First-principles data

m-Hf$_{0.5}$Zr$_{0.5}$O$_{2}$ (100) slab in vacuum (P21/c, 6 cation layers), Hf and Zr in alternate planes, with 2 × (O added as a peroxide) on each face per 27 Å² cell by LDA on r2SCAN+rVV10 geometries (remark: not checked against measurements) -> surface energy σ (mean of both faces, relative to the crystal and free O2 at 0 K) 1.79 J/m^2, formation energy relative to monoclinic P21/c bulk and gas-phase O$_{2}$ at 0 K 512.1 meV per cation, adsorption energy per O atom as peroxide, relative to the bare film and O$_{2}$ (negative if favorable) -0.106 eV, abs(E$_{vac}$(top face) − E$_{vac}$(bottom face)) 0.01 eV